oxygen vacancy with an added sulfur atom near the interface of amorphous Al2O3 deposited on β-Ga2O3(-201), at a depth of 1.1 Å in amorphous Al2O3 from interface 1 / DFT-HSE06 (remark: one site in one model; shallow levels aren't counted; the passivant doesn't stay bonded at the defect; includes a wider rearrangement of the stack; a more oxidized form may be more stable; its depth differs with its charge) / thermodynamically stable charge state with Fermi level at the valence band edge of β-Ga2O3 6 e / equilibrium charge state for E_F at E_C of β-Ga2O3 0.00 e